With r2SCAN+D3(BJ), we obtain for a sheet of WMoS2Te2 (Pm) (1 layer) a mean distance to the nearest neighbour of 2.513 Å, a height between the outermost atoms of 3.369 Å, a lattice constant a of 3.350 Å and a lattice constant b of 5.806 Å.
With DFT (r2SCAN), we obtain for a neutral Hf vacancy in HfTi2TaN4 (Pmm2) (32-atom cell) a mean outward shift of the defect site's first shell of neighbours of 0.066 Å and a largest shift of a host atom of 0.084 Å.
With hybrid DFT (HSE06), we obtain for Cs3RbSe12 (P1) a volume of 37 Å³ per atom.
With DFT (PBEsol), we obtain for Ba3Al2GeSi(100) surface (Imm2, #44) (10.7 Å film) a density of states within about 0.2 eV of the Fermi level of 0.960 states/eV per atom.
Calculations on Na substituting for Ca in Ca2PdZn4Si3 (calcium palladium zinc silicide) (P-4m2, #115) (1 in 8) with hybrid DFT (HSE06) yield a substitution energy of 1.6 eV.
With optPBE-vdW, we obtain for Ta2AlC MAX phase a density of states within about 0.4 eV of the Fermi level of 0.316 states/eV per atom.
With DFT (PBEsol), we obtain for a neutral vacant Si site in SrCaSi (strontium calcium silicide) (F-43m, #216) (24-atom cell, from the pure elements) a formation energy of 1.6 eV.
Calculations on the (100) face of Ca-Ir-Sn compound CaIrSn (P4/nmm, #129) (6.6 Å film) with DFT-LDA (remark: doubtful) yield a density of states within about 0.2 eV of the Fermi level of 0.516 states/eV per atom.
With r2SCAN+rVV10, we obtain for a neutral H interstitial in Ca2LaFeO6 (calcium lanthanum iron oxide) (R-3, #148) (40-atom cell) (remark: not the ground state) a net spin moment of the cell of 13 μB and a largest spin moment on one atom of 3.170 μB.
With v2-sregTM, we obtain for the (100) face of Ba2TiSe4 (barium titanium selenide) (I4/mmm, #139) (12.3 Å film) (remark: doubtful: the cell's symmetry or starting geometry may have kept it from a lower structure) an ionization potential of 4.4 eV.
Calculations on the (100) face of MgHg2Se3 (magnesium mercury selenide) (Imm2, #44) (4.3 Å film) with DFT (r2SCAN) yield a computed smallest direct gap of 1.967 eV.
Calculations on the (11-20) surface of MnRh3Ga2 (P-3m1) (4.2 Å film) with hybrid DFT (HSE06) yield a density of states within about 0.2 eV of the Fermi level of 0.341 states/eV per atom, a spin polarisation near the Fermi level of -16.45 % and a largest spin moment on one atom of 4.294 μB.
With DFT-LDA, we obtain for a (100) film of SrCo2Ga2 (about 10 Å thick) a computed band gap of 0.0 eV.
Calculations on a neutral Mg-on-La antisite defect in Ca-Mg-La compound Ca2Mg3La (P4/mmm, #123) (72-atom cell) with DFT (r2SCAN) (remark: doubtful: the result may have an error that comes from the set-up or the analysis) yield a mean outward shift of the defect site's first shell of neighbours of -0.112 Å.
With MACE-MPA-0 (machine-learned potential), we obtain for Ca7Pd2Au2 (Imm2) a lowest optical phonon at the zone centre (negative if imaginary) of 41.49 cm⁻¹.
With hybrid DFT (HSE06), we obtain for As substituting for Se in a sheet of TiSe2 (titanium selenide) (1 in 24) (remark: doubtful) a computed gap between filled and empty levels of 0.000 eV.
With optB88-vdW, we obtain for a neutral vacant Cl site (site 1 of 2) in Zr6CoCl15 (zirconium cobalt chloride) (Im-3m, #229) (44-atom cell) a computed widest gap near the Fermi level of 1.047 eV and a computed gap between filled and empty levels of 0.000 eV.
With DFT (r2SCAN), we obtain for a (110) slab of Y-Zn-In compound Y2ZnIn (about 10 Å thick, with Al for the outermost In) a density of states within about 0.2 eV of the Fermi level of 0.960 states/eV per atom.
Calculations on the (10-11) face of MnGe (manganese germanide) (P6/mmm, #191) (10.8 Å film) with DFT (r2SCAN) yield a work function of 4.6 eV.
Calculations on the Ba-Mg-Rh-Cu compound Ba4Mg2RhCu (P-6m2, #187) with DFT (r2SCAN) yield a lattice constant a of 4.659 Å and a lattice constant c of 17.53 Å.
Calculations on a two-dimensional (2D) nanosheet of ZrSnSSe3 (Pm, #6) (1 layer) with DFT-LDA yield a computed band gap of 0.6 eV.
With HSE03, we obtain for Zn substituting for Ga in La2Ga2Sn (P4/mbm) (1 in 12) a density of states within about 0.4 eV of the Fermi level of 0.505 states/eV per atom.
With DFT (r2SCAN), we obtain for a neutral B interstitial in RuPtO4 (ruthenium platinum oxide) (P2_1/c, #14) (24-atom cell) a density of states within about 0.4 eV of the Fermi level of 0.354 states/eV per atom.
Calculations on Sr substituting for Ba in BaPd5 (P6/mmm) (1 in 6) with r2SCAN+D3(BJ)+SOC (remark: doubtful: it includes the strain energy of another functional's geometry) yield a substitution energy of -0.1 eV.